First-principles data

crystal  symmetry  case  theory  remark  effective mass of electrons [m0]
Pt₃SeS₅  Cm  -  DFT-LDA  doubtful  0.25
Y₂CI₂  R3̄m  two-dimensional crystal, 1-layer-thick film  DFT-LDA  -  0.28
SrCaMo₂O₈  I4̄  -  DFT (PBEsol)  -  2.56
Sc₂S₂BrI  Pmm2  two-dimensional crystal, 1-layer-thick film  DFT-LDA  doubtful  0.70
BeZn₄S₃Te₂  R3m  -  r2SCAN+rVV10+SOC  -  0.19
Li₃AsSSe₃  Cm  -  DFT (PBEsol)  -  0.89
In2Ga2SSe3  Pm  sheet, 1 layer  r2SCAN+D3(BJ)  -  0.23
ScTeI  Pmmn  two-dimensional crystal, 1-layer-thick film  HISS  doubtful  0.45